{"formula": "CMoSi", "sg": "No. 107", "case": "+3% biaxial strain parallel to (001)", "xc": "DFT (r2SCAN)", "a-axis length [angstrom]": 3.044, "c-axis lattice parameter [angstrom]": 8.555, "density [g/cm³]": 5.699, "mean nearest-neighbour (NN) spacing [angstrom]": 2.043, "distance from molybdenum to the closest atom in its first coordination shell [angstrom]": 2.174, "longest center-to-vertex distance in the Mo coordination polyhedron [angstrom]": 2.174}
{"formula": "C5Hf2Ti3", "sg": "No. 166", "xc": "DFT (PBE)", "a-axis length [angstrom]": 3.166, "c-axis lattice parameter [angstrom]": 38.55, "density [g/cm³]": 8.344, "mean nearest-neighbour (NN) spacing [angstrom]": 2.227, "distance from carbon to the closest atom in its first coordination shell [angstrom]": 2.203, "longest center-to-vertex distance in the C coordination polyhedron [angstrom]": 2.283}